DFT results

Formula & Theory & Remark & Hopping diffusion barrier in the second easiest direction [eV] \\
\hline
isolated Ti adatom on the clean (010) surface of NiSi (space group Pnma, shortest axis b) & RPBE & the same calculation in r2SCAN+rVV10 missed its lab check on barriers; the adatom is metastable, as it's lower once it enters or rearranges the surface; it may sink or react before it hops; probably depends on the cell's size; the thin slab distorts; the surface is metastable, as it has a lower form & 2.123 \\